Calculated properties

Calculations on NbVFe2Sb2 [P-4m2] with HSEsol+SOC (remark: doubtful: it includes the strain energy of another functional's geometry) yield a mixing energy relative to NbFeSb and VFeSb in the F-43m structure of 15.68 meV/atom.